Simulation summary

[DFT-PBE] Ba2HfZrO6 (space group Fm-3m, cubic) (remark: doubtful: it includes the strain energy of another functional's geometry): formation energy = -3.32 eV/atom
[DFT-PBEsol] Ag3In3Bi2 (space group Pm), at 3 GPa: calculated band gap = 0.00 eV
[vdW-DF-cx] Mg2SnSiN4 (space group I-4, tetragonal), (001) plane strained biaxially by -1%: calculated band gap = 2.31 eV
[DFT-PBEsol] Sc6CoTe2 (space group P-62m): density of states within about 0.2 eV of the Fermi level = 1.240 states/eV per atom
[DFT-PBE] YNi4B4 (space group P42/nmc, tetragonal): lattice constant a = 5.045 Å, lattice constant c = 7.029 Å
[PET-OMAD-S (machine-learned potential)] Ge2Sb2Te5 (space group Cm), +2.4% biaxial strain in the (100) plane: energy relative to the unstrained cell = 9.247 meV/atom, mean in-plane stress, positive in tension = 1.934 GPa
[DFT-PBEsol] magnesium phosphide (space group P-3m1, trigonal): lattice constant a = 4.136 Å, lattice constant c = 6.482 Å, density = 2.332 g/cm³, mean distance to the nearest neighbour = 2.579 Å; vs observed: Mg3P2 (Ia-3): density 2.055 g/cm³
[DFT (r2SCAN)] beta-scandium: density of states within about 0.2 eV of the Fermi level = 2.265 states/eV per atom, mean Fermi velocity = 2.342 10⁵ m/s, shear modulus (Hill average) = 14.39 GPa, Young's modulus (Hill average) = 39.82 GPa, elastic constant C11 = 64.97 GPa, elastic constant C12 = 53.49 GPa; vs observed: Sc (α, P63/mmc): shear modulus 29.7 GPa, Young's modulus 74.4 GPa (300 K)
[DFT (LDA)] NaMnAs (space group P4/nmm, tetragonal): largest spin moment on one atom = 3.046 μB; vs observed: ordered moment 4.01 μB (PbFCl type, for Mn, extrapolated to 0 K)
[PBE+U] Sr3RuMnO7 (space group I4mm): lattice constant a = 3.932 Å, lattice constant c = 20.48 Å
[DFT (r2SCAN)] gallium selenide (space group I4/mcm, tetragonal), uniaxial strain ∥ [110]: -1.2%: lattice constant a = 7.759 Å, lattice constant c = 6.277 Å, density = 5.228 g/cm³, mean distance to the nearest neighbour = 2.606 Å, shortest distance from Ga to its first shell of neighbours = 2.426 Å, longest distance from Ga to its first shell of neighbours = 3.296 Å; vs observed: unstrained GaSe (hexagonal, layered): density 5.03 g/cm³
[DFT (r2SCAN)] NaSb (space group P4/mmm, tetragonal), (001) plane strained biaxially by +2%: density of states within about 0.2 eV of the Fermi level = 0.312 states/eV per atom, mean Fermi velocity = 11.80 10⁵ m/s
[DFT-PBEsol] Ge2Sn5C5 (space group P3m1, trigonal), P = 1 GPa: density of states within about 0.4 eV of the Fermi level = 0.270 states/eV per atom
[DFT (LDA)] ZrPCl (space group P-4m2), at 1 GPa: volume = 20.1 Å³/atom
[DFT-PBE] Cu2Se (space group Pn-3m), at 1.5 GPa: mean electron effective mass = 0.35 m_e
[DFT-PBE] alpha-potassium hydrogen difluoride, uniaxial strain ∥ [100]: +0.75%: lowest optical phonon at the zone centre (negative if imaginary) = 101.9 cm⁻¹, mean electronic relative permittivity = 1.872, long-wavelength refractive index (mean over directions) = 1.368; vs observed: unstrained KHF2 (I4/mcm): refractive index 1.327 (at 589 nm, least principal value)
[MS2] PdIn (space group Pm-3m, cubic): density of states within about 0.2 eV of the Fermi level = 0.318 states/eV per atom, mean Fermi velocity = 10.80 10⁵ m/s
[PBE0@PBE] Pb2AlTaO6 (space group P4/mmm, tetragonal), shear strain of +4.5% between the [001] and [110] directions: calculated band gap = 3.50 eV
[PET-OMat-S (machine-learned potential)] NaCo4Sb12 (space group Im-3, cubic): shear modulus (Hill average) = 48.97 GPa, Young's modulus (Hill average) = 122.0 GPa, elastic constant C11 = 171.4 GPa, elastic constant C12 = 34.23 GPa, elastic constant C44 = 38.98 GPa, Poisson's ratio (Hill average) = 0.246
[DFT-PBEsol] VNbO4 (space group Cmmm): density = 5.341 g/cm³, mean distance to the nearest neighbour = 1.972 Å, lattice constant a = 6.567 Å, lattice constant b = 6.658 Å, lattice constant c = 2.956 Å, shortest distance from V to another atom = 1.963 Å
[GFN1-xTB (tight binding)] PdNi3Si4 (space group Pm), +1.5% biaxial strain in the (001) plane (remark: doubtful: it relaxed to a cell whose proportions differ from the given one's by over 8%): energy relative to the unstrained cell = 1.980 meV/atom, mean in-plane stress, positive in tension = 1.750 GPa
[hybrid DFT (HSE06)] WSTe, two-dimensional (2D) nanosheet: calculated smallest direct gap = 2.033 eV
[PET-OMat-S (machine-learned potential)] lanthanum tantalate (space group P2/c, monoclinic), shear strain of +2.25% between the [001] and [010] directions: energy relative to the unstrained cell = 1.395 meV/atom, shear stress = 1.423 GPa
[DFT-PBE] hexagonal cesium magnesium chloride, (0001) plane strained biaxially by -0.5%: lowest optical phonon at the zone centre (negative if imaginary) = 30.72 cm⁻¹, mean electronic relative permittivity = 2.641
[PBE+D3(BJ)] titanium disulfide (space group P-3m1, trigonal): density = 3.457 g/cm³, mean distance to the nearest neighbour = 2.410 Å, lattice constant a = 3.360 Å, lattice constant c = 5.501 Å, mean distance from the S site to its 3 nearest neighbours = 2.410 Å; vs observed: density 3.22 g/cm³ (approximate), a = 3.407, c = 5.695 Å (CdI2 type, single crystal, X-ray diffraction)
[DFT (LDA)] La2LuAlO6 (space group C2/m, monoclinic), uniaxial strain ∥ [001]: +1.6%: hole mass (harmonic mean over directions) = 1.298 m_e, energy relative to the unstrained cell = 2.561 meV/atom, uniaxial stress, positive in tension = 4.352 GPa
[PBE0] BaPbSn2O6 (space group Amm2, orthorhombic), cell parameters taken from SrPbSn2O6: calculated band gap = 3.31 eV
[PET-MAD-S 1.6 (machine-learned potential)] ScTeCl, two-dimensional (2D) nanosheet, both in-plane lattice constants changed by +2%: lowest optical phonon at the zone centre (negative if imaginary) = 119.7 cm⁻¹
[DFT-PBE] Fe2PtPd (space group Pmmm, orthorhombic): density of states within about 0.2 eV of the Fermi level = 0.630 states/eV per atom, mean Fermi velocity = 4.520 10⁵ m/s, spin polarisation near the Fermi level = -45.60 %, largest spin moment on one atom = 2.896 μB
[DFT-PBE] La3TiO6 (space group P3m1, trigonal): density of states within about 0.2 eV of the Fermi level = 0.267 states/eV per atom, spin polarisation near the Fermi level = 99.99 %, largest spin moment on one atom = 0.859 μB
[DFT-PBE] Ge3Si5 (space group Amm2, orthorhombic): volume = 21.6 Å³/atom
[DFT-PBE] Pb3ZrTi2O9 (space group Pm), +1.6% biaxial strain in the (010) plane (remark: doubtful): hole mass (harmonic mean over directions) = 0.647 m_e